Calculated properties

Q: What does r2SCAN give for CaBeSi [P4/nmm, tetragonal]?
A: The density is 2.36 g/cm³, the energy above competing phases is 78 meV/atom, the cohesive energy is 3.87 eV/atom and the states at Fermi level is 0.09 per eV per atom.